First-principles data

1. Cr2RhN (chromium rhodium nitride) (space group R3m, #160): MACE-MPA-0 (machine-learned potential) shear modulus (Hill average) 98.51 GPa, Young's modulus (Hill average) 251.3 GPa, elastic constant C11 295.6 GPa, elastic constant C12 111.2 GPa, elastic constant C13 128.3 GPa, elastic constant C33 364.8 GPa